Within PBEsol on rescaled r²SCAN geometries, an isolated [100] nanowire with a diameter of 1.49 nm, made of HfAl3 (I4/mmm, tetragonal) (D022 structure, 40 atoms per repeat, as Al30Hf10, 300 K, current along the wire) (remark: not checked against measurements; partly reconstructed from the ideal cut; functionals differ widely on its moments) is found to have a ballistic conductance of 5.76 G₀, a ballistic conductance per cross-sectional area of 0.258 ×10¹⁵ S/m², a ratio to the bulk's ballistic conductance per area of 0.495, a ratio to the bulk's conductivity (at the same constant relaxation time) of 0.152 and a share of the ballistic conductance in the better-conducting spin channel of 51 %.

a ferroelectric o-phase (Pca21) Hf0.5Zr0.5O2 (001) layer between two grounded Mo (110) contacts (8 cation planes thick, ordered alloy, bcc Mo strained to fit the film, single domain, polarization counted from cubic fluorite, with In in place of all the outermost cations and 1/2 O removed for each outermost cation at its top interface, polarized toward the top interface) was studied in HSE06 band edges on the r²SCAN+rVV10 line-up (remark: this method missed its lab check; an interface reacted), where its electron barrier (interface that the polarization points away from) equals 2.13 eV, its electron barrier (interface that the polarization points toward) equals 2.70 eV, its hole barrier (interface that the polarization points away from) equals 3.65 eV and its hole barrier (interface that the polarization points toward) equals 3.08 eV.

The Ru_Cu-C_i pair in Al2Cu (I4/mcm, tetragonal) (θ phase structure, 96-site supercell, 5.74 Å apart, sharing no host neighbours, C beside 4 Al) was studied in PBEsol on rescaled r²SCAN geometries (remark: not checked against measurements; may not be converged with the k-mesh), where its binding energy (positive if they attract) equals 0.001 eV.

Within rev-vdW-DF2//r²SCAN+rVV10, the etch step *Hf + *OH + HF(g) + HF(g) → *Hf-F + HF(g) + H2O(g) (HF turning OH into H2O, with a second HF as the proton's relay) on amorphous HfO2 with an OH coverage of 6.7 nm⁻² (1.19 nm² cell) (remark: not checked against measurements; a better way to the gas may need less; no saddle was found; one patch of a glass that a learned potential made; the barrier from the intact adsorbed state is unknown) is found to have an overall barrier (largest rise from any state to a later one, desorption included) of 1.80 eV.

Within PBEsol ΔSCF on r²SCAN+rVV10 geometries, an O atom (bonded to C, and to W of the surface; one of 2 alike) of intact adsorbed tricarbonyl(1,3-cyclohexadiene)ruthenium on pristine W(110) (coverage 0.88 per nm²) (remark: its lab check passed, but had no case like this; partly dissociated, with a bond stretched by over 18%) is found to have a core-level O 1s binding energy (from the Fermi level, calibrated to one measured line) of 530.95 eV.

The reaction Si-N + H2 → Si-H + H-N of one molecule with one Si-N bond in Hf2Si2O5N2 in the amorphous state (at one 1.68 Å bond picked as typical, with the attacked Si bonded to 2 O and 2 N, and the leaving N to 2 Si and 1 Hf at angles of 126° and 134° to the bond) was studied in r²SCAN on r²SCAN+rVV10 geometries (remark: the same calculation in r2SCAN+rVV10 missed its lab check on reaction energies; a learned potential made the glass; the search is unsure in glasses with a metal; the attacked bond doesn't fully break), where its reaction energy (from the free gas and the empty glass, negative if favourable) equals 1.53 eV.

Within r²SCAN ΔSCF on r²SCAN+rVV10 geometries, a C atom (in C5H7O2; bonded to H and 2 C, and to Rh of the surface) of the adsorbed product of the step Cu(acac)2 → Cu(acac)* + acac* on pristine Rh(111) (coverage 1.01 per nm²) (remark: its lab check passed, but had no case like this; the product may have lower forms) is found to have a core-level C 1s binding energy (from the Fermi level, calibrated to one measured line) of 283.81 eV.

An O atom (neighbours Ga at 1.85 Å (which has 5 O), Ga at 1.90 Å (6 O), Ga at 1.95 Å (5 O); 3.39 Å from the defect) at an O vacancy holding one H (charge +1; as H on metal; the missing O was bonded to 1 In and 2 Ga; nearest metals Ga at 1.9 Å, In at 2.3 Å, Ga at 2.8 Å, In at 3.5 Å and In at 3.6 Å) in amorphous indium gallium oxide with an atomic In:Ga ratio of 1:1 was studied in LAK ΔSCF on r²SCAN geometries (remark: not checked against measurements; a learned potential made the glass; without the cell's charged background, about 0.2 eV higher per unit of positive charge), where its core-level O 1s binding-energy shift (relative to its element's mean in the defect-free film) equals -0.62 eV.

Within r²SCAN on HSE06 geometries, the Na_Mg-B_Mg complex in MgO (Fm-3m, cubic) (charge -1, spin 1/2, about Cs symmetry, nucleus: O with 5 Mg at 1.96 to 2.05 Å, 2.76 Å from the atom with the most spin) is found to have a quadrupole coupling eQVzz/h of ¹⁷O of 1.49 MHz and a net spin on the atom (in its Voronoi cell) of 0.036 electrons.

antipolar orthorhombic (Pbca) HfO2 with Y on 6.25% of the cation sites and Mo on 3.12% of the cation sites (stress-free, one quasi-random Hf29Y2MoO64 cell) was studied in LDA (remark: not checked against measurements), where its shortest edge of the pseudocubic cell equals 4.963 Å, its middle edge of the pseudocubic cell equals 5.014 Å and its longest edge of the pseudocubic cell equals 5.185 Å.

the reaction Al(N(CH3)2)(C2H5)2* → Al(N(CH3)2)(C2H5)* + C2H5* on Al-terminated D023-ZrAl3(110) was studied in r²SCAN+rVV10//rev-vdW-DF2 (remark: this method puts whole depositions too far uphill), where its reaction energy (each species adsorbed separately) equals -0.08 eV.

Within RPBE on r²SCAN geometries, vacancy-mediated Os diffusion in Al2Au (Fm-3m, cubic) (on Al's site, paired with a vacancy of Al) (remark: not checked against measurements) is found to have a solute-vacancy binding energy (positive if they attract) of 1.84 eV.

The band of the O-H stretch of OH bonded to Hf and Si (one mode per cell) at the reacting site after the step Hf-O-H* + Hf(NMe2)4 → Hf-O-Hf(NMe2)3* + HNMe2 (earlier: HfCl4 binds at O-H and loses Cl as HCl, then H2O replaces the grafted group's Cl with OH, releasing HCl (three times)) on α-cristobalite SiO2(101) with 4.9 single silanols per nm² (1.6 nm² cell) was studied in rev-vdW-DF2 (remark: the product may have lower forms), where its mean length of the stretching bonds equals 0.985 Å.

The Ta_Hf-La_Zr complex in ordered Hf0.5Zr0.5O2 (Pc, monoclinic) (polar orthorhombic phase, Hf and Zr in alternate (001) planes, charge -1, spin 1/2, about C1 symmetry, nucleus: O with 1 Ta at 2.14 Å, 2 Zr at 2.14 to 2.29 Å and 1 Hf at 2.20 Å, 2.14 Å from the atom with the most spin) was studied in r²SCAN on HSE06 geometries, where its net spin on the atom (in its Voronoi cell) equals 0.036 electrons.

Al2Se3 bilayer of the α-In2Se3 type, fourfold faces on the outside, going from AbBcA BaCcB to AbBcA CbAaC stacking by sliding (sites lettered from the bottom, anions in capitals) was studied in rev-vdW-DF2 (remark: not checked against measurements), where its lattice constant (fixed at the lone layer's) equals 3.765 Å, its change in the electrostatic potential step (vacuum above minus below) equals -52.7 mV, its switchable 2D polarization (half the magnitude of the change in the vertical dipole per area) equals 0.233 pC/m, its 2D elastic constant C11 of one layer equals 98.8 N/m and its 2D elastic constant C12 of one layer equals 30.3 N/m.

Within PBEsol ΔSCF on r²SCAN+rVV10 geometries, an O atom (in OH; bonded to H, and to Ga of the surface) of the adsorbed product of the step H2O → OH* + H* (H2O dissociates at a bond to H) on bare GaAs(110) (coverage 0.74 per nm²) (remark: its lab check passed, but had no case like this; the product may have lower forms) is found to have a core-level O 1s binding energy (from the vacuum level of the adsorbate-free surface, calibrated to one measured line) of 535.20 eV.